When a Ga atom (bonded to 4 O; 3.80 Å from the defect) at an O vacancy holding two H (charge 0; as two H on metals; the missing O was bonded to 1 In, 1 Ga and 2 Zn; nearest metals Zn at 1.9 Å, Ga at 1.9 Å, Zn at 2.2 Å, In at 2.8 Å and Ga at 3.4 Å) in amorphous indium gallium zinc oxide with an atomic ratio of In:Ga:Zn = 3:1:2 is calculated with r²SCAN (remark: such values missed their lab check; a learned potential made the glass), the nuclear quadrupole coupling constant C_Q of ⁷¹Ga is 11.1 MHz and the EFG asymmetry parameter η is 0.56.
We ran HSE06 on r2SCAN geometries on a Ga atom (bonded to 4 O; 2.70 Å from the defect) at interstitial H (charge -1; as a hydroxyl; nearest metals Zn at 2.5 Å, Zn at 2.5 Å, In at 2.6 Å, Ga at 2.7 Å and Ga at 2.9 Å) in low-density amorphous InGaZnO₄ (5.53 g/cm³) (remark: such values missed their lab check; a learned potential made the glass; metals trap two of the electrons, and in HSE06 such forms are almost never as stable as charge +1) and found that its nuclear quadrupole coupling constant C_Q of ⁷¹Ga is -10.4 MHz.
When a Ga atom (bonded to 5 O; 3.94 Å from the defect) at an O vacancy holding one H (charge +1; as H on metal; the missing O was bonded to 2 In and 1 Ga; nearest metals Ga at 1.9 Å, In at 2.2 Å, In at 2.4 Å, Ga at 3.0 Å and Ga at 3.4 Å) in a-InGaO (In:Ga = 1:2) is calculated with HSE06 on r2SCAN geometries (remark: such values missed their lab check; a learned potential made the glass; the sign means little, as η is near 1), the nuclear quadrupole coupling constant C_Q of ⁷¹Ga is -18.5 MHz.
We ran r²SCAN on a Ga atom (bonded to 4 O; 3.90 Å from the defect) at an O vacancy holding two H (charge 0; as two H on metals; the missing O was bonded to 2 In and 1 Ga; nearest metals Ga at 1.9 Å, In at 2.1 Å, In at 2.2 Å, Ga at 3.6 Å and In at 3.7 Å) in amorphous In-Ga oxide (In:Ga = 1:1) (remark: such values missed their lab check; a learned potential made the glass) and found that its nuclear quadrupole coupling constant C_Q of ⁷¹Ga is 25.7 MHz and its EFG asymmetry parameter η is 0.21.
When a Ga atom (bonded to 4 O at 1.82 to 1.85 Å) in amorphous indium gallium zinc oxide with an atomic ratio of In:Ga:Zn = 1:3:2 (quenched sample no. 3, free of defects) is calculated with HSE06 on r2SCAN geometries (remark: such values missed their lab check; a learned potential made the glass), the nuclear quadrupole coupling constant C_Q of ⁷¹Ga is 11.3 MHz.
When a Ga atom (bonded to 4 O; 2.64 Å from the defect) at an O vacancy (charge +2; the missing O was bonded to 1 Ga and 2 Zn; nearest metals Zn at 1.9 Å, Zn at 2.1 Å, Ga at 2.6 Å, Ga at 3.1 Å and Zn at 3.2 Å) in amorphous In-Ga-Zn oxide (In:Ga:Zn = 1:1:2) is calculated with HSE06 on r2SCAN geometries (remark: such values missed their lab check; a learned potential made the glass), the nuclear quadrupole coupling constant C_Q of ⁷¹Ga is 20.5 MHz.
When a Ga atom (bonded to 6 O; to 5 O without the defect; 3.77 Å from the defect) at an O vacancy holding one H (charge +1; as H on metal; the missing O was bonded to 3 Ga; nearest metals Ga at 1.9 Å, Ga at 2.2 Å, Ga at 2.3 Å, Ga at 3.3 Å and Ga at 3.7 Å) in Ga₂O₃ with an amorphous structure is calculated with LAK on r2SCAN geometries (remark: such values missed their lab check; a learned potential made the glass), the nuclear quadrupole coupling constant C_Q of ⁷¹Ga is 28.4 MHz.
When a Ga atom (bonded to 5 O at 1.86 to 2.06 Å) in a-GaZnO (Ga:Zn = 1:1) (quenched sample no. 2, free of defects) is calculated with LAK on r2SCAN geometries (remark: such values missed their lab check; a learned potential made the glass), the nuclear quadrupole coupling constant C_Q of ⁷¹Ga is 24.0 MHz.